First-principles data

compound	symmetry	case	functional	remark	result
wurtzite AlN with Lu on 8.33% of the cation sites	-	(0001) film at +3% biaxial strain, one quasi-random Al44Lu4N48 cell	DFT-LDA	the same calculation in r2SCAN+rVV10 missed its lab check	electromechanical coupling kt² 22.4 %
the gas-phase dissociative electron attachment e⁻ + AlMe2(NHtBu) → AlMe2 + NHtBu⁻	-	-	r2SCAN-D4//ωB97X-D3(BJ)	not checked against measurements	thermochemical threshold energy at 0 K 3.46 eV
cubic aluminum	Fm-3m	N bound to a monovacancy, vacancies in thermal equilibrium, NH3 and H2 partial pressures of 1 bar each, neglecting compound formation	r2SCAN+rVV10 on rescaled r2SCAN geometries	not checked against measurements; a site further from the vacancy may bind it more	log10 of the solubility in N atoms per host atom (100 °C) -5.6; log10 of the solubility in N atoms per host atom (400 °C) -2.0
B:AlN (layered hexagonal, held planar, 8.33 cat.% B, full dopant columns along [0001])	-	no external stress, supercell composition Al44B4N48	r2SCAN+rVV10	-	volume per cation site 18.82 Å³; c/a ratio 1.304
Si0.5Ge0.5(100)(2×1) with two Cl per dimer (one on each atom)	-	etch step (*Ge)2SiCl2 + HCl(g) → (*Ge)SiCl3 + *GeH (HCl breaking the Si-Ge back bond; once the site has reacted with 1 HCl), Si center, neighbors before reaction Cl (2.05 Å), Cl (2.07 Å), Ge (2.40 Å) and Ge (2.41 Å), scission of the 2.41 Å bond, 1.22 nm² cell	HSE06-D3(BJ)//r2SCAN+rVV10 with a ωB97M-V cluster correction	not checked against measurements; includes the strain of a crowded layer; one random arrangement of the alloy; other bonds change too	reaction energy (from the separated reactants to the product) 0.59 eV
bare (0001) surface of α-Al2O3	-	C atom (in C3H9Si; bonded to 3 H and Si; C-Si 1.85 Å; one of 2 alike) of the adsorbed product of the step SiMe3Cl → SiMe3* + Cl*, coverage 0.73 × 10¹⁴ cm⁻²	HSE06 ΔSCF on r2SCAN+rVV10 geometries	not checked against measurements; the product may have lower forms	core-level C 1s binding-energy shift (relative to C bonded to 3 H and Si in gaseous SiMe3Cl) -1.81 eV
H-covered Si(110)	-	reaction Ge2H6(g) + H* → GeH3* + GeH4(g) (exchange with a surface group; the molecule's Ge atom gives one of its own H atoms to the leaving group, and takes the surface's) at a surface Si atom, 1.25 nm² cell	ωB97M-V//r2SCAN+rVV10 with a CCSD(T) cluster correction	not checked against measurements	adsorption energy before reaction (negative if bound) -0.30 eV; reaction energy (from the separated reactants to the separated products) -0.10 eV; reaction energy (from the separated reactants to the adsorbed products, before desorption) -0.31 eV; desorption energy of the gaseous product 0.20 eV
monoclinic boron carbide	Cm	interstitial Si	r2SCAN with HSE06 band edges	a lower state may be missing; the guest may have taken a host atom's site; such peaks were too low in GaN	emission peak if radiative (hole capture at charge -1) 1.83 eV
acetic acid adsorbed on hydroxylated monoclinic HfO2(-111), with 2.3 terminal OH and 2.3 bridging OH per nm²	-	coverage 0.76 per nm², intact	r2SCAN+rVV10	at best metastable, as a reacted form is lower in r2SCAN+rVV10	deformation energy of the surface 0.48 eV; deformation energy of the adsorbate 0.48 eV; interaction energy of the deformed adsorbate and surface -2.64 eV; nonlocal dispersion term of the adsorption energy -0.29 eV
aqueous cleavage of the B-O bond of B(OH)2-OSi(OH)3 (a cluster model of borosilicate glass) by NH2OH (by its O)	-	plus 3 explicit H2O, etchant conc. 1 M, proceeding associatively	r2SCAN-D4/SMD//B3LYP-D4	this method missed its lab check	Gibbs energy of the reactant complex relative to the separated reactants (25 °C) 7.2 kJ/mol; Gibbs energy of the first transition state relative to the separated reactants (B-O forms, 25 °C) 28.8 kJ/mol; Gibbs energy of the first intermediate relative to the separated reactants (adduct, 25 °C) -4.5 kJ/mol; Gibbs energy of the second transition state relative to the separated reactants (H transfer, 25 °C) 35.8 kJ/mol; Gibbs energy of the second intermediate relative to the separated reactants (adduct, 25 °C) 37.9 kJ/mol; Gibbs energy of the third transition state relative to the separated reactants (B-O breaks, 25 °C) 42.2 kJ/mol
an O vacancy near the interface of amorphous HfO2 on amorphous InGaZn4O7	-	0.9 Å into the amorphous InGaZn4O7 from interface 2, total charge 0, reaction: the O vacancy + H2 → 2 H on its cations	r2SCAN+rVV10	one path at one site in one model; not checked against measurements	reaction energy (final less initial state) -0.34 eV
gas-phase electron-impact dissociative ionization e + AlCl3(NH3) → AlCl2(NH3)⁺ + Cl + 2e	-	-	B2GP-PLYP-D3(BJ)//ωB97X-D3(BJ)	not checked against measurements	thermochemical threshold energy at 0 K 11.40 eV
Lu/Nb-codoped ZrO2 in the antipolar Pbca phase, 3.12 cation% Lu and 3.12 cation% Nb	-	zero stress, one Zr30LuNbO64 special quasirandom structure (SQS)	r2SCAN+rVV10	-	volume per cation site 33.63 Å³
Mo(110) with 3.6 F per nm² on its terrace	-	etch step *MoF4 + *F → MoF5(g) (the Mo is an adatom, and takes F from the terrace), 1.12 nm² cell	rev-vdW-DF2//r2SCAN+rVV10	not checked against measurements; a higher saddle may lie on the way; its electronic state is in doubt	activation barrier 0.91 eV
CH3C(C)CH2 adsorbed on Ni(111)	-	-	r2SCAN+rVV10//rev-vdW-DF2	the same calculation in rev-vdW-DF2 missed its lab check	formation energy (against CH4(g) and H2(g)) 3.88 eV
amorphous indium gallium zinc oxide with an atomic ratio of In:Ga:Zn = 1:4:1	-	Ga atom (bonded to 5 O; 3.68 Å from the defect) at interstitial H (charge -1; as a hydroxyl; nearest metals Ga at 2.4 Å, Ga at 2.5 Å, In at 2.6 Å, Ga at 2.7 Å and In at 2.9 Å)	HSE06 on r2SCAN geometries	such values missed their lab check; a learned potential made the glass; metals trap two of the electrons, and in HSE06 such forms are almost never as stable as charge +1; includes a lasting rearrangement of the glass	quadrupole coupling C_Q of ⁷¹Ga 11.9 MHz
dissociation of adsorbed AlH(Me-amd) into adsorbed AlH and adsorbed Me-amd on Al/Rh-terminated RhAl(110)	-	Me-amd: N,N'-dimethylacetamidinate	harmonic transition-state theory on rev-vdW-DF2	this method missed its lab check on barriers; a much lower path may exist; DFT didn't follow the whole path	log10 of the forward rate constant in s⁻¹ (200 °C) -10.9; log10 of the forward rate constant in s⁻¹ (300 °C) -7.2; log10 of the forward rate constant in s⁻¹ (400 °C) -4.6; log10 of the backward rate constant in s⁻¹ (300 °C, per site at unit coverages) 2.9
amorphous TiO2 with 4.1 OH per nm²	-	reaction C4H12NSi* + H2 → C4H13NSi + H* at a full inhibitor layer of bis(dimethylamino)dimethylsilane (bound by SiMe2(NMe2)2 + H* → SiC4H12N* + C2H7N; 2.0 per nm²), 1.46 nm² cell	optB88-vdW//r2SCAN+rVV10	r2SCAN+rVV10 missed its lab check on layers' densities and losses; one patch of a glass that a learned potential made	reaction energy (from the separated reactants to the adsorbed products) 0.87 eV; reaction energy (from the separated reactants to the separated products) 2.25 eV; desorption energy of the gaseous product 1.37 eV
gas-phase reaction MnCp(CO)2(thf) → MnCp(CO)(thf) + CO	-	thf: tetrahydrofuran	a collision-limit estimate on ωB97M-V//PBE0-D3(BJ)	not checked against measurements; unsure, as CCSD(T) disagrees; a ground state's spin is unsure	log10 of an upper bound on the high-pressure rate constant in s⁻¹ (200 °C) 7.3; log10 of an upper bound on the high-pressure rate constant in s⁻¹ (300 °C) 9.7; log10 of an upper bound on the high-pressure rate constant in s⁻¹ (400 °C) 11.3
diamond-cubic germanium	Fd-3m	substitutional Br impurity	r²SCAN	-	distance from the Br atom to its nearest neighbour, Ge (charge +2) 2.67 Å; displacement of the Br atom from the lattice site (charge +2) 0.17 Å; distance from the Br atom to its nearest neighbour, Ge (charge 0) 2.62 Å; displacement of the Br atom from the lattice site (charge 0) 0.96 Å; distance from the Br atom to its nearest neighbour, Ge (charge -1) 2.49 Å; displacement of the Br atom from the lattice site (charge -1) 1.43 Å
amorphous phase of W65C35	-	quenched from the melt	GGA-PBEsol	some light atoms bonded to each other; a learned potential made the glass	density 16.6 g/cm³
amorphous In-Ga-Zn oxide (In:Ga:Zn = 5:1:6)	-	O atom (bonded to 2 In and 1 Ga; 2.94 Å from the defect) at an O vacancy (charge +2; the missing O was bonded to 3 In; nearest metals In at 2.3 Å, In at 2.5 Å, In at 3.0 Å, In at 3.2 Å and In at 3.3 Å)	LAK on r2SCAN geometries	such values missed their lab check; a learned potential made the glass; includes a lasting rearrangement of the glass	quadrupole coupling C_Q of ¹⁷O 6.25 MHz
clean platinum (111) surface	-	tetrakis(tert-butoxo)hafnium adsorbed, 1.67 nm² periodic slab model	RPBE//r2SCAN+rVV10	not checked against measurements; its electronic state is in doubt	molecular adsorption energy (negative if bound) 2.24 eV
hydroxylated (0001) surface of wurtzite ZnO with 5.6 bridging OH groups per nm²	-	band of the O-H stretch of OH bonded to three Zn (6 modes per cell), slab model with a cell area of 1.1 nm²	r2SCAN+rVV10	not checked against measurements; the slab has an unscreened polarization field	infrared intensity (per cell, field normal to the surface) 10 km/mol